Calculated properties

* bare α-Al2O3(0001), recoil ejection of Al from the surface, kick 25° from the outward normal at a random open azimuth to the Al atom, which has 3 Al-O bonds to the surface and is outermost, 1.37 nm² cell at 0 K, one trajectory after a recoil of 18.42 eV: r2SCAN molecular dynamics upward displacement of the Al atom at 5.58 fs 0.57 Å, upward displacement of the Al atom at 10.81 fs 1.07 Å, upward displacement of the Al atom at 16.75 fs 1.56 Å, upward displacement of the Al atom at 23.59 fs 2.04 Å, upward displacement of the Al atom at 31.2 fs 2.51 Å, upward displacement of the Al atom at 41.18 fs 3.03 Å
* bare (111) face of Al, recoil ejection of Al from the surface, kick 25° from the outward normal at a random open azimuth to the Al atom, which has 9 Al-Al bonds to the surface and is outermost, 0.83 nm² cell at 0 K, one trajectory after a recoil of 5.38 eV: r2SCAN molecular dynamics upward displacement of the Al atom at 75.45 fs 3.51 Å, upward displacement of the Al atom at 92.78 fs 4.02 Å, upward displacement of the Al atom at 115.39 fs 4.56 Å, upward displacement of the Al atom at 140.2 fs 5.05 Å